Computed values

| compound | functional | interfacial work of separation [J m⁻²] | shortest nearest-neighbor distance across the interface [angstrom] | work function difference (Al minus SrPd5) [eV] |
|---|---|---|---|---|
| Al(100) (Fm-3m) grown on SrPd5(0001) (P6/mmm), lattice match 4 | r2SCAN+rVV10 | 4.85 | 2.45 | -0.828 |